wurtzite GaN (P63mc), Ca on Ga's site next to Mg on Ga's site, charge 0, spin 1, about C1 symmetry by DD-PBE0 on HSE06 geometries → net spin on all the Ca atoms 0.09 electrons, net spin on all the Ga atoms -0.03 electrons, net spin on all the Mg atoms 0.00 electrons, net spin on all the N atoms 1.95 electrons